crystal, space group, functional, shear modulus [GPa], Young's modulus of elasticity [GPa], Poisson ratio (ν), calculated density [g/cm^3], bulk modulus [GPa], A_U
ZnCdTeSe, #156, r²SCAN+rVV10, 17.7, 47.4, 0.34, 5.65, 49.4, 0.33